{"formula": "trigonal Cd3 Hg2 S6 Zn1", "sg": "P3m1", "case": "neutral V(S) defect (next to 3 Cd and 1 Hg), supercell of 48 atoms", "xc": "DD-r²SCANH", "calculated width of the largest electronic gap close to E_F [eV]": 1.844, "calculated HOMO-LUMO gap [eV]": 1.844}
{"formula": "rhombohedral La3 O6 Y1", "sg": "R-3", "case": "Ca(La) defect, 1/12 substitution", "xc": "r2SCAN meta-GGA", "calculated width of the largest electronic gap close to E_F [eV]": 4.278, "calculated HOMO-LUMO gap [eV]": 0.000}
{"formula": "orthorhombic Al2 Ga1 In4 P7", "sg": "Imm2", "case": "neutral Ga(Al) defect (site 1 of 2), supercell of 28 atoms", "xc": "DD-r²SCANH", "calculated width of the largest electronic gap close to E_F [eV]": 2.094, "calculated HOMO-LUMO gap [eV]": 2.094}
{"formula": "orthorhombic Cu1 O3 Y1", "sg": "Pbcm", "xc": "HSE06 hybrid DFT", "calculated width of the largest electronic gap close to E_F [eV]": 2.587, "calculated HOMO-LUMO gap [eV]": 2.587}